Crystal	Symmetry	measured	Functional	Result
BiNiV₂O₈	P3̄m1	-	r2SCAN+U	slope of E_g versus pressure 5.6 meV/GPa; calculated hydrostatic deformation potential of the gap (dE_g/dlnV) -0.56 eV; calculated volume deformation potential of the minimum direct band gap -3.74 eV; volume dependence of the magnetic moment, ∂ln m/∂ln V 0.09; bulk modulus 100 GPa
Na₃Ca₂OsO₆	C2/m	-	DFT (r2SCAN)	slope of E_g versus pressure -8.6 meV/GPa; calculated hydrostatic deformation potential of the gap (dE_g/dlnV) 0.71 eV; calculated volume deformation potential of the minimum direct band gap 1.09 eV; volume dependence of the magnetic moment, ∂ln m/∂ln V 0.01; bulk modulus 82.4 GPa
CaCuAsO₄	Imma	-	DFT (r2SCAN)	slope of E_g versus pressure -15.7 meV/GPa; calculated hydrostatic deformation potential of the gap (dE_g/dlnV) 1.28 eV; calculated volume deformation potential of the minimum direct band gap 1.28 eV; bulk modulus 81.5 GPa
sinhalite (MgAlBO₄)	-	-	DFT (r2SCAN)	slope of E_g versus pressure 64.9 meV/GPa; calculated hydrostatic deformation potential of the gap (dE_g/dlnV) -11.4 eV; calculated volume deformation potential of the minimum direct band gap -9.40 eV; bulk modulus 176 GPa
Sr2YFe3O8	P4/mmm	-	r2SCAN+U	slope of E_g versus pressure -45.3 meV/GPa; calculated hydrostatic deformation potential of the gap (dE_g/dlnV) 6.56 eV; calculated volume deformation potential of the minimum direct band gap 5.19 eV; volume dependence of the magnetic moment, ∂ln m/∂ln V 0.13; bulk modulus 145 GPa
Cu2CdSnSe2S2	C2	-	DFT (r2SCAN)	slope of E_g versus pressure 37.4 meV/GPa; calculated hydrostatic deformation potential of the gap (dE_g/dlnV) -2.46 eV; calculated volume deformation potential of the minimum direct band gap -2.46 eV; bulk modulus 65.7 GPa
Ba₃ZnIrO₆	C2/c	-	DFT (r2SCAN)	slope of E_g versus pressure -32.8 meV/GPa; calculated hydrostatic deformation potential of the gap (dE_g/dlnV) 3.14 eV; volume dependence of the magnetic moment, ∂ln m/∂ln V 0.07; bulk modulus 95.5 GPa
Rb₂CeAg₂Se₄	C2/m	-	r2SCAN+rVV10	slope of E_g versus pressure 18.0 meV/GPa; calculated hydrostatic deformation potential of the gap (dE_g/dlnV) -0.63 eV; calculated volume deformation potential of the minimum direct band gap -0.64 eV; bulk modulus 35.2 GPa
SbAsTe3	Pnma	-	r2SCAN+rVV10	slope of E_g versus pressure 57.7 meV/GPa; calculated hydrostatic deformation potential of the gap (dE_g/dlnV) -1.36 eV; calculated volume deformation potential of the minimum direct band gap -2.01 eV; bulk modulus 23.6 GPa
Zn2SiO5	Imm2	-	DFT (r2SCAN)	slope of E_g versus pressure 60.5 meV/GPa; calculated hydrostatic deformation potential of the gap (dE_g/dlnV) -6.06 eV; calculated volume deformation potential of the minimum direct band gap -6.13 eV; bulk modulus 100 GPa
Hg₃AsSe₄I	P6₃mc	-	r2SCAN+rVV10	slope of E_g versus pressure -42.1 meV/GPa; calculated hydrostatic deformation potential of the gap (dE_g/dlnV) 0.98 eV; calculated volume deformation potential of the minimum direct band gap -0.38 eV; bulk modulus 23.4 GPa
Ba₂LaInTe₄	P2/m	-	r2SCAN+rVV10	slope of E_g versus pressure -140 meV/GPa; calculated hydrostatic deformation potential of the gap (dE_g/dlnV) 4.73 eV; calculated volume deformation potential of the minimum direct band gap 3.98 eV; bulk modulus 33.8 GPa
LaCrSi	Pnma	-	DFT (r2SCAN)	slope of E_g versus pressure 0.4 meV/GPa; calculated hydrostatic deformation potential of the gap (dE_g/dlnV) -0.03 eV; calculated volume deformation potential of the minimum direct band gap -0.02 eV; volume dependence of the magnetic moment, ∂ln m/∂ln V 0.48; bulk modulus 68.4 GPa
SrHPO3·H2O	P21/c	-	r2SCAN+rVV10	slope of E_g versus pressure 119 meV/GPa; calculated hydrostatic deformation potential of the gap (dE_g/dlnV) -4.92 eV; calculated volume deformation potential of the minimum direct band gap -4.99 eV; bulk modulus 41.2 GPa
BaNi₂(PO₄)₂	R3̄	-	r2SCAN+U	slope of E_g versus pressure 12.4 meV/GPa; calculated hydrostatic deformation potential of the gap (dE_g/dlnV) -0.88 eV; calculated volume deformation potential of the minimum direct band gap -0.88 eV; volume dependence of the magnetic moment, ∂ln m/∂ln V 0.02; bulk modulus 70.6 GPa
HgBeS2	Pna21	-	DFT (r2SCAN)	slope of E_g versus pressure 35.8 meV/GPa; calculated hydrostatic deformation potential of the gap (dE_g/dlnV) -2.71 eV; calculated volume deformation potential of the minimum direct band gap -2.71 eV; bulk modulus 75.7 GPa
CsNO3	Pmmn	CsNO3 (P31): bulk modulus 19.2 GPa	DFT (r2SCAN)	slope of E_g versus pressure -11.3 meV/GPa; calculated hydrostatic deformation potential of the gap (dE_g/dlnV) 0.22 eV; calculated volume deformation potential of the minimum direct band gap 0.22 eV; bulk modulus 19.0 GPa
C11H14N2OS	P-1	-	r2SCAN+rVV10	slope of E_g versus pressure -51.4 meV/GPa; calculated hydrostatic deformation potential of the gap (dE_g/dlnV) 0.56 eV; calculated volume deformation potential of the minimum direct band gap 0.43 eV; bulk modulus 10.9 GPa
Ca3Ga4O9	Cmm2	-	DFT (r2SCAN)	slope of E_g versus pressure 29.5 meV/GPa; calculated hydrostatic deformation potential of the gap (dE_g/dlnV) -3.05 eV; calculated volume deformation potential of the minimum direct band gap -3.05 eV; bulk modulus 103 GPa
ZrSe₂	P2₁/m	-	DFT (r2SCAN)	slope of E_g versus pressure -51.3 meV/GPa; calculated hydrostatic deformation potential of the gap (dE_g/dlnV) 3.33 eV; calculated volume deformation potential of the minimum direct band gap 3.21 eV; bulk modulus 65.0 GPa
CaCePa₂O₈	I4̄m2	-	DFT (r2SCAN)	slope of E_g versus pressure 27.9 meV/GPa; calculated hydrostatic deformation potential of the gap (dE_g/dlnV) -5.47 eV; calculated volume deformation potential of the minimum direct band gap -5.47 eV; bulk modulus 196 GPa
CuV₃(PO₄)₆	R3	-	DFT (r2SCAN)	slope of E_g versus pressure 25.0 meV/GPa; calculated hydrostatic deformation potential of the gap (dE_g/dlnV) -1.63 eV; calculated volume deformation potential of the minimum direct band gap -1.58 eV; volume dependence of the magnetic moment, ∂ln m/∂ln V 0.12; bulk modulus 65.0 GPa
Ba2Ti2F11	P3221	-	r2SCAN+U	slope of E_g versus pressure -7.9 meV/GPa; calculated hydrostatic deformation potential of the gap (dE_g/dlnV) 0.38 eV; calculated volume deformation potential of the minimum direct band gap 0.38 eV; volume dependence of the magnetic moment, ∂ln m/∂ln V 0.06; bulk modulus 47.5 GPa
MgTi₂O₄	I4₁/a	-	r2SCAN+U	slope of E_g versus pressure -22.2 meV/GPa; calculated hydrostatic deformation potential of the gap (dE_g/dlnV) 3.61 eV; calculated volume deformation potential of the minimum direct band gap 3.67 eV; volume dependence of the magnetic moment, ∂ln m/∂ln V 0.35; bulk modulus 163 GPa